Q: What does r2SCAN+U give for TlPb2PuCl8 (space group P2/m)?
A: The magnetisation is 0.15 T.

Task: estimate the DFT-r2SCAN result for Ag6SbF12 (space group R-3).
Answer: magnetisation 0.039 T and spin polarisation at Fermi level -91 %

Task: estimate the r2SCAN+rVV10 result for KCuOsBr6 (space group P312).
Answer: magnetisation 0.087 T and spin polarisation at Fermi level -100 %

Task: estimate the DFT-r2SCAN result for V2Te3 (space group P-1).
Answer: magnetisation 0.37 T and spin polarisation at Fermi level 71 %

Task: estimate the DFT-r2SCAN result for Na2AgHgF8 (space group P-1).
Answer: magnetisation 0.071 T

Task: estimate the DFT-r2SCAN result for Sc12Mn5C15 (space group P-62m).
Answer: magnetisation 0.069 T and spin polarisation at Fermi level -56 %

Q: What does r2SCAN+U give for Na3Ce3CrO8 (space group R-3m)?
A: The magnetisation is 0.26 T and the spin polarisation at Fermi level is 100 %.

Task: estimate the DFT-r2SCAN result for NiPd5 (space group P4/mmm).
Answer: magnetisation 0.37 T and spin polarisation at Fermi level -67 %

Q: What does r2SCAN+U give for Fe3V5O16 (space group P2)?
A: The magnetisation is 0.15 T.

Task: estimate the DFT-r2SCAN result for La2MgZn2 (space group P4/mbm).
Answer: magnetisation 0.11 T and spin polarisation at Fermi level 24 %

Q: What does DFT-r2SCAN give for Y2IrGa3 (space group P6_3/mmc)?
A: The magnetisation is 0.028 T and the spin polarisation at Fermi level is 6 %.

Q: What does r2SCAN+rVV10 give for Rb4FeSe4 (space group P4_2/nmc)?
A: The magnetisation is 0.15 T and the spin polarisation at Fermi level is 100 %.

Q: What does DFT-r2SCAN give for ThHfCo2H6 (space group R-3m)?
A: The magnetisation is 0.25 T and the spin polarisation at Fermi level is 100 %.

Q: What does r2SCAN+rVV10 give for RbAc2US6 (space group R3)?
A: The magnetisation is 0.037 T.

Q: What does DFT-r2SCAN give for CoNiSi (space group Pnma)?
A: The magnetisation is 0.21 T and the spin polarisation at Fermi level is -1 %.

Task: estimate the DFT-r2SCAN result for Sc2ZrNi9 (space group R-3m).
Answer: magnetisation 0.10 T and spin polarisation at Fermi level -47 %

Task: estimate the DFT-r2SCAN result for Ni2RhPd (space group P4/mmm).
Answer: magnetisation 0.70 T and spin polarisation at Fermi level -62 %

Task: estimate the r2SCAN+U result for Co3(AsO4)2 (space group I-4).
Answer: magnetisation 0.079 T

Q: What does DFT-r2SCAN give for Sr2CePaN4 (space group P2/m)?
A: The magnetisation is 0.072 T and the spin polarisation at Fermi level is 69 %.

Task: estimate the r2SCAN+rVV10 result for K2Ac2US6 (space group C2/m).
Answer: magnetisation 0.067 T

Q: What does DFT-r2SCAN give for K2MgNp3O12 (space group C2/m)?
A: The magnetisation is 0.037 T.

Q: What does r2SCAN+rVV10 give for C18H38Cl4CrO4Zn2 (space group P-1)?
A: The magnetisation is 0.076 T.

Task: estimate the r2SCAN+rVV10 result for C24H38N4NiO4P2S4 (space group P-1).
Answer: magnetisation 0.029 T

Task: estimate the DFT-r2SCAN result for YbCo4P12 (space group Im-3).
Answer: magnetisation 0.045 T and spin polarisation at Fermi level 18 %